{"compound": "H2SO4-assisted hydrolysis of the Si–N bond in the silicon nitride cluster model Si(NHSiH3)2F-NHSiH3 in aqueous solution", "system": "3 further explicit waters, etchant at 1 mol/L, its parts already together, associative path", "method": "PBE0-D3(BJ)/SMD//B3LYP-D4", "remark": "this method missed its lab check; no saddle was found, so a constrained structure stands in for it", "ΔG‡(TS1) vs. separated reactants (Si–O formation, 25 °C) [kJ mol⁻¹]": 30.6}
{"compound": "isolated Mg adatom on Au(111)", "method": "transition-state theory on RPBE with r2SCAN+rVV10's prefactor", "remark": "the same calculation in r2SCAN+rVV10 missed its lab check on barriers; only a scale, as the barrier is under 3 kT", "hopping rate per path in the easiest direction at 25 °C [s⁻¹]": 7.3e+11, "hopping rate per path in the easiest direction at 100 °C [s⁻¹]": 9.7e+11, "hopping rate per path in the easiest direction at 250 °C [s⁻¹]": 1.3e+12, "hopping rate per path in the easiest direction at 400 °C [s⁻¹]": 1.6e+12}